When SrNiSn (#14) is calculated with DFT (r2SCAN), the crystallographic density D$_{x}$ is 5.89 g/cc, the signed distance to the hull of all other phases (positive above) is 40 meV atom⁻¹, the crystal binding energy relative to isolated atoms is 3.73 eV/atom and the electronic density of states at the Fermi level N(E$_{F}$) is 0.32 per eV per atom.
We ran r²SCAN+D4 on Li$_{4}$YP$_{2}$ (#166) and found that its crystallographic density D$_{x}$ is 2.74 g/cc, its signed distance to the hull of all other phases (positive above) is 35 meV atom⁻¹ and its electronic density of states at the Fermi level N(E$_{F}$) is 0.22 per eV per atom.